DFT results

interstitial Ga near the a-HfO2/a-InGaZn4O7 interface, 1.0 Å into the amorphous InGaZn4O7 from interface 2, bonded to 5 O at charge +3
functional: DFT (r2SCAN)
remark: one site in one model; shallow levels aren't counted; includes a wider rearrangement of the stack; the defect moves or rebonds away from this site
equilibrium charge state over the entire bandgap of amorphous InGaZn4O7: 3 e

interstitial In near the a-Al2O3/a-InGaZn4O7 interface, 4.7 Å into the amorphous InGaZn4O7 from interface 2, bonded to 5 O at charge +3
functional: DFT (r2SCAN)
remark: one site in one model; shallow levels aren't counted; includes a wider rearrangement of the stack; the defect moves or rebonds away from this site
equilibrium charge state over the entire bandgap of amorphous InGaZn4O7: 3 e